DFT results

Q: What does r2SCAN+rVV10 give for a vacuum-separated HfO₂ (111) slab containing 3 cation layers and constructed from the monoclinic structure (space group P21/c) (4 O removed per 49 Å² of each surface, with 2 F added in place of each) (remark: not checked against measurements)?
A: The ⟨d(F–cation)⟩ for surface F bound to 1 cation is 1.90 Å, the avg. Bader charge of surface F (1-fold cation-coordinated) is -0.66 e, the average metal–fluorine bond distance for surface F bonded to 2 cations is 2.13 Å, the mean Bader charge of 2-coordinate fluorine at the surface is -0.73 e, the average metal–fluorine bond distance for surface F bonded to 3 cations is 2.19 Å and the mean Bader charge of 3-coordinate fluorine at the surface is -0.76 e.